According to PBEsol ΔSCF on HSE06 geometries, a Si atom (bonded to 1 O at 1.61 Å, 1 H at 1.67 Å and 2 Si at 2.36 to 2.46 Å; bonded to the added H; 0.1 Å into the Si from the interface) at interstitial H (charge +1; 0.2 Å into the Si from the interface) in a stack of model 2 of the SiO2/Si(001) interface (remark: atoms' shifts narrowly missed their lab check; one small model of the interface; includes a wider rearrangement of the stack; atoms move off their sites; the frozen core made Si's shifts 12% too large in test molecules) has a BE(Si 2p) − mean BE(Si 2p inside defect-free Si) of 2.10 eV, an initial-state contribution to the Si 2p core-level shift relative to the mean line position inside the defect-free Si of 1.88 eV and a final-state contribution to the Si 2p core-level shift relative to the mean line inside defect-free Si of 0.22 eV.